{"compound": "Sc-Pt-Al compound ScPtAl", "space_group": "Pnma", "method": "r²SCAN", "bulk modulus [GPa]": 136}
{"compound": "orthorhombic magnesium silicon nitride", "space_group": "Pna2₁", "method": "HSE", "formation energy [eV/atom]": -1.3}